* RuCl2(CO)3* → RuCl(CO)3* + Cl* on the Al-terminated RuAl(100) surface with 1.9 CH3CH(CH2)CH3/nm² preadsorbed, periodic surface cell of 1.07 square nanometres: harmonic transition-state theory on RPBE//rev-vdW-DF2 (remark: it may split as it lands; no saddle was found on the path; may be too fast, as any rise to the separated fragments isn't counted) base-10 logarithm of the forward reaction rate constant in s⁻¹ at 200 °C 10.7, base-10 logarithm of the forward reaction rate constant in s⁻¹ at 300 °C 11.2, base-10 logarithm of the forward reaction rate constant in s⁻¹ at 400 °C 11.6
* the reaction CHC(O)CCO* → CHC(C)O* + CO* on Ir(100): harmonic transition-state theory on rev-vdW-DF2 (remark: this method missed its lab check on barriers) base-10 logarithm of the forward reaction rate constant in s⁻¹ at 200 °C 9.1, base-10 logarithm of the forward reaction rate constant in s⁻¹ at 300 °C 9.9, base-10 logarithm of the forward reaction rate constant in s⁻¹ at 400 °C 10.4, log10 of the reverse rate constant in s⁻¹ at 300 °C, per site at unit coverages 2.2
* Al(N(CH3)2)3Cl* decomposition to Al(N(CH3)2)3* + Cl* on the Al termination of NiAl(100): harmonic transition-state theory on r²SCAN+rVV10//rev-vdW-DF2 (remark: the same calculation in rev-vdW-DF2 missed its lab check on barriers; DFT didn't follow the whole path) base-10 logarithm of the forward reaction rate constant in s⁻¹ at 200 °C 7.9, base-10 logarithm of the forward reaction rate constant in s⁻¹ at 300 °C 8.8, base-10 logarithm of the forward reaction rate constant in s⁻¹ at 400 °C 9.5, log10 of the reverse rate constant in s⁻¹ at 300 °C, per site at unit coverages 4.7
* dissociation of SiF3I* into SiF3* and I* on the Si-terminated HfSi(210) surface (lattice parameters b < c < a): harmonic transition-state theory on optB88-vdW//rev-vdW-DF2 (remark: the same calculation in rev-vdW-DF2 missed its lab check on barriers) base-10 logarithm of the forward reaction rate constant in s⁻¹ at 200 °C 10.6, base-10 logarithm of the forward reaction rate constant in s⁻¹ at 300 °C 10.8, base-10 logarithm of the forward reaction rate constant in s⁻¹ at 400 °C 11.0, log10 of the reverse rate constant in s⁻¹ at 300 °C, per site at unit coverages -1.9, log10 of the reactive sticking probability at 300 °C 0.0
* the reaction NiCp(NO)* + H* → Ni(NO)* + CpH* on Ni-terminated δ-Ni2Si(100) (axes b < a < c): harmonic transition-state theory on rev-vdW-DF2 (remark: this method missed its lab check on barriers; an adsorbate's ring lies on the surface, and has nearly left its metal; the saddle is only one stage's, and another may be higher; DFT didn't follow the whole path) log10 k_fwd (s⁻¹ per site, unit coverages) at 200 °C 6.6, log10 k_fwd (s⁻¹ per site, unit coverages) at 300 °C 7.6, log10 k_fwd (s⁻¹ per site, unit coverages) at 400 °C 8.4
* splitting of surface-bound MoO2Br2 into adsorbed MoOBr2 and one oxygen adatom on the silicon-terminated (110) face of Mo3Si precovered with 5.9 iodine atoms per square nanometer, periodic surface cell of 1.35 square nanometres: harmonic transition-state theory on optB88-vdW//rev-vdW-DF2 (remark: the same calculation in rev-vdW-DF2 missed its lab check on clean surfaces' barriers; the layer rearranges into a higher form than its reference, and a lower one may exist; may be too fast, as any rise to the separated fragments isn't counted) base-10 logarithm of the forward reaction rate constant in s⁻¹ at 200 °C 8.9, base-10 logarithm of the forward reaction rate constant in s⁻¹ at 300 °C 9.6, base-10 logarithm of the forward reaction rate constant in s⁻¹ at 400 °C 10.1, log10 of the reactive sticking probability at 300 °C, assuming no blocking by the layer -4.2
* the reaction NH3* + Cl* → NH2* + HCl* on Si/Ti-terminated Ti5Si3(0001): harmonic transition-state theory on RPBE//rev-vdW-DF2 (remark: the program warned about an electronic state) log10 k_fwd (s⁻¹ per site, unit coverages) at 200 °C -10.4, log10 k_fwd (s⁻¹ per site, unit coverages) at 300 °C -6.2, log10 k_fwd (s⁻¹ per site, unit coverages) at 400 °C -3.2, log10 of the reverse rate constant in s⁻¹ at 300 °C, per site at unit coverages 9.2
* the reaction CH3N(CH3)CH2CH2* → N(CH3)2* + C2H4* on Al-terminated Ni2Al3(10-11): harmonic transition-state theory on rev-vdW-DF2 (remark: this method missed its lab check on barriers) base-10 logarithm of the forward reaction rate constant in s⁻¹ at 200 °C 2.3, base-10 logarithm of the forward reaction rate constant in s⁻¹ at 300 °C 4.5, base-10 logarithm of the forward reaction rate constant in s⁻¹ at 400 °C 6.0, log10 of the reverse rate constant in s⁻¹ at 300 °C, per site at unit coverages -4.5
* Al(C2H5)2F(ads) → Al(C2H5)2(ads) + F(ads) on Al-terminated D023-ZrAl3(110): harmonic transition-state theory on rev-vdW-DF2 (remark: this method missed its lab check on barriers; a reactant or product has no intact minimum) base-10 logarithm of the forward reaction rate constant in s⁻¹ at 200 °C 8.5, base-10 logarithm of the forward reaction rate constant in s⁻¹ at 300 °C 9.3, base-10 logarithm of the forward reaction rate constant in s⁻¹ at 400 °C 9.8, log10 of the reactive sticking probability at 300 °C 0.0
* Mo(NH3)Br(ad) → Mo(HBr)(NH2)(ad) step on the Mo/N termination of β-Mo2N(001): harmonic transition-state theory on RPBE//rev-vdW-DF2 (remark: the path's real top is probably higher; only an estimate, as no saddle converged) base-10 logarithm of the forward reaction rate constant in s⁻¹ at 200 °C -13.5, base-10 logarithm of the forward reaction rate constant in s⁻¹ at 300 °C -8.7, base-10 logarithm of the forward reaction rate constant in s⁻¹ at 400 °C -5.3, log₁₀ of the backward rate constant kb (s⁻¹) at 300 °C 4.8
* MoO2Br2* → MoOBr2* + O* on I-precovered, Si-terminated tetragonal MoSi2(112) (5.6 I/nm²), periodic surface cell of 1.24 square nanometres: harmonic transition-state theory on r²SCAN+rVV10//rev-vdW-DF2 (remark: the same calculation in rev-vdW-DF2 missed its lab check on clean surfaces' barriers; the surface itself rearranges; the layer rearranges into a higher form than its reference, and a lower one may exist; the barrier may be too high, as the path starts above the reactants' lowest state; the search may have missed a lower arrangement of the layer; may be too fast, as any rise to the separated fragments isn't counted) base-10 logarithm of the forward reaction rate constant in s⁻¹ at 200 °C 0.0, base-10 logarithm of the forward reaction rate constant in s⁻¹ at 300 °C 2.3, base-10 logarithm of the forward reaction rate constant in s⁻¹ at 400 °C 3.9
* the reaction Ru(CH2CHCH2)2(cod)* → Ru(CH2CHCH2)(CH2CCH2)(cod)* + H* on Ru(0001) precovered with 10.1 H per nm², 1.59 nm² cell, cod: 1,5-cyclooctadiene: harmonic transition-state theory on RPBE//rev-vdW-DF2 (remark: the search may have missed a lower arrangement of the layer; may be too fast, as any rise to the separated fragments isn't counted; the reactant is unbound in this method, so this means little) base-10 logarithm of the forward reaction rate constant in s⁻¹ at 200 °C 5.2, base-10 logarithm of the forward reaction rate constant in s⁻¹ at 300 °C 6.5, base-10 logarithm of the forward reaction rate constant in s⁻¹ at 400 °C 7.4